DFT results

compound & system & method & remark & Arrhenius activation energy of molecular desorption (250 °C) [eV] & log10 of the rate constant of molecular desorption in s⁻¹ (150 °C) & log10 of the rate constant of molecular desorption in s⁻¹ (250 °C) & log10 of the rate constant of molecular desorption in s⁻¹ (350 °C) \\
\hline
amorphous SiO$_2$ surface with an OH density of 4.1 nm⁻² & HfI4 adsorbed on a full inhibitor layer of acetic acid (bound by AcOH + OH* → C2H3O2* + H2O; 3.4 per nm²), less one molecule per cell,, in-plane cell area 1.45 nm² & transition-state theory on optB88-vdW//r2SCAN+rVV10 & not checked against measurements; one patch of a glass that a learned potential made; the slab has a lower form; with estimated vibrations & 1.41 & 1.4 & 4.6 & 6.8 \\